Computed values

DFT (LDA) run on Mg2AsN3 [Cmc21] finished: formation energy = -0.7 eV per atom
rSCAN run on CaSc2Au3 [P4/mmm] finished: formation energy = -0.8 eV per atom
MS-B86bl run on Hf2AlN [R-3m] finished: formation energy = -1.0 eV per atom
DFT (r2SCAN) run on GaGe2SbSe5 [P3m1] (remark: doubtful: it includes the strain energy of another functional's geometry) finished: formation energy = -0.3 eV per atom
hybrid DFT (HSE06) run on Zn2BC2 [I4/mmm] finished: formation energy = 0.7 eV per atom
DFT (r2SCAN) run on HfTaTi2N4 [Cmmm] finished: formation energy = -1.7 eV per atom
DFT-PBEsol run on V2Pt3 [I4/mmm] finished: formation energy = -0.6 eV per atom
SCAN run on Ru3TiAl2 [P-3m1] finished: formation energy = -0.9 eV per atom
SevenNet-0+D3(BJ) (machine-learned potential) run on Li2SnO3 [Cmmm] finished: formation energy = -2.0 eV per atom
r2SCAN+D3(BJ)-ATM run on LiTa3O8 [Cm] (remark: doubtful: it includes the strain energy of another functional's geometry) finished: formation energy = -3.0 eV per atom
vdW-DF3-opt1 run on Al4NP2As [P-4m2] (remark: doubtful: it includes the strain energy of another functional's geometry) finished: formation energy = -0.7 eV per atom
r2SCAN-L run on Rb2NaTcO4 [I-4] finished: formation energy = -1.7 eV per atom
MS-PBEl run on FeAsS4 [C2/m] (remark: not the ground state; doubtful: it includes the strain energy of another functional's geometry) finished: formation energy = -0.2 eV per atom
DFT (r2SCAN) run on ordered EuPd2As0.5P1.5 [Amm2] finished: formation energy = -1.0 eV per atom
DFT-PBEsol run on FrMnBr2Cl [Cmcm] (remark: not the ground state) finished: formation energy = -1.4 eV per atom
DFT (LDA) run on Rh2Ga2Ge [P-3m1] finished: formation energy = -0.5 eV per atom